{"formula": "fluorinated monoclinic HfO2(-111), with 18.3 F per nm²", "case": "Al atom (bonded to 2 C, and to F of the surface) of intact adsorbed AlEt3, coverage 0.76 per nm²", "xc": "r²SCAN ΔSCF on r²SCAN+rVV10 geometries", "remark": "not checked against measurements; the surface is metastable, as it has a lower form; partly dissociated, with a bond stretched by over 18%; a bond of the surface opens", "Al 2p3/2 core-level shift (CLS) referenced to Al with 3 bonded C neighbors in the isolated AlEt3 molecule [eV]": 1.23, "initial-state part of the Al 2p3/2 shift (relative to Al bonded to 3 C in gaseous AlEt3) [eV]": 2.28, "final-state (screening) part of the Al 2p3/2 shift (relative to Al bonded to 3 C in gaseous AlEt3) [eV]": -1.05}
{"formula": "amorphous Al2O3 surface at a coverage of 7.2 OH per nm²", "case": "surface Al atom (bonded to 5 O, and to O of the adsorbate; 2.0 Å below the adsorbate-free surface's top heavy atom) beside intact adsorbed Ti(OiPr)4, coverage 0.45 × 10¹⁴ cm⁻²", "xc": "r²SCAN ΔSCF on r²SCAN+rVV10 geometries", "remark": "its lab check passed, but had no case like this; one small patch, and a learned potential made the glass; the surface is metastable, as it has a lower form; a bond of the surface opens", "Al 2p3/2 chemical shift referenced to the substrate's own Al 2p3/2 line [eV]": 0.61, "Al 2p3/2 initial-state shift vs. the substrate line [eV]": 0.64, "final-state contribution to the Al 2p3/2 core-level shift relative to the substrate peak [eV]": -0.03}
{"formula": "clean AlN(10-10) surface", "case": "surface Al atom (bonded to 3 N, and to F of the adsorbate; 0.8 Å below the adsorbate-free surface's top heavy atom; one of 3 alike) beside reacted F2 (split into 2 × F (on Al)), coverage 1.08 × 10¹⁴ cm⁻²", "xc": "r²SCAN ΔSCF on r²SCAN+rVV10 geometries", "remark": "its lab check passed, but had no case like this; other products may be lower", "Al 2p3/2 chemical shift referenced to the substrate's own Al 2p3/2 line [eV]": 0.63, "Al 2p3/2 initial-state shift vs. the substrate line [eV]": 0.29, "final-state contribution to the Al 2p3/2 core-level shift relative to the substrate peak [eV]": 0.34}